First-principles data

crystal & space group & system & lab value & theory & remark & result \\
\hline
YScN2 & R-3m & W on Sc's site & - & a hydrogen-like model (on r2SCAN's band mass) & a hydrogen-like estimate & HSE06 donor ionization energy 0.00 eV; distance of the deepest charge transition level from the closer band edge, calculated with HSE06 0.01 eV \\
Pd$_{3}$B (001) & Pnma, orthorhombic & - & - & r²SCAN & - & γ$_{surf}$ 1.48 J/m2 \\
Ag$_{24}$Sb$_{7}$PS$_{32}$ (11-1) & Cm, monoclinic & - & - & r²SCAN & - & γ$_{surf}$ 0.29 J/m2 \\
MoCu$_{7}$Sr$_{16}$O$_{28}$ & P1, triclinic & - & - & r2SCAN+U & - & average volume per atom 14.3 A^3/atom \\
Cu$_{2}$Ba$_{3}$O$_{6}$ & I4/mmm, tetragonal & - & - & r²SCAN & - & modulus of rigidity 49 GPa; Young's modulus (Y) 126 GPa \\
Zr$_{3}$Sc$_{2}$N$_{4}$ & P-3m1, trigonal & B interstitial & - & r²SCAN & - & E$_{b}$ of one added B atom 1.03 eV; volume occupied by a single inserted B atom 5.7 Å³; change in total cell magnetisation on addition of one boron atom -3.7 Bohr magnetons \\
CaRuO4 & Pbcn & (010) surface & - & r²SCAN & - & E$_{ad}$ of H using r²SCAN -0.55 eV \\
Pd$_{6}$La$_{2}$P$_{3}$ & P-62m, hexagonal & - & - & PBEsol & - & average volume per atom 17.6 A^3/atom \\
Nb$_{7}$Te$_{6}$ (110) & P-1, triclinic & - & - & the study of adsorption in HSE06+D4 (starting from r2SCAN's structures) & - & HSE06-D4 E$_{ad}$ of H -0.39 eV \\
ordered Hg$_{0.25}$Cd$_{0.75}$O & Pm-3m, cubic & - & - & HSEsol & - & net spin moment 0.00 μB/atom \\
raspite (PWO) & - & - & PbWO4 (I41/a): bulk modulus = 67 GPa & r2SCAN+rVV10 & - & incompressibility 65 GPa \\
GdSb$_{2}$O$_{4}$I & P4/mmm, tetragonal & - & - & r²SCAN & - & average volume per atom 17.6 A^3/atom \\
WO$_{3}$ (tungsten(VI) oxide) & P2$_{1}$/c, monoclinic & Cu interstitial & - & the study of a defect (r2SCAN, against HSE06's band edges) & - & ΔH$_{f}$ of the defect at E$_{F}$ = E$_{VBM}$ + E$_{g}$/2 in its most favorable growth limit -0.76 eV; formation energy of the interstitial with the Fermi level at midgap, referenced to the pure element -0.76 eV \\
Hg$_{2}$SiTe$_{4}$ (112) & I-4, tetragonal & - & - & r2SCAN+rVV10 & - & γ$_{surf}$ 0.42 J/m2 \\
InZr$_{2}$N (10-10) & P6$_{3}$/mmc, hexagonal & - & - & RPBE & - & energy of adsorption of CO (GGA-RPBE) -1.15 eV \\
AlRh$_{7}$ & Fm-3m, cubic & - & - & r²SCAN & - & modulus of rigidity 141 GPa; Young's modulus (Y) 359 GPa \\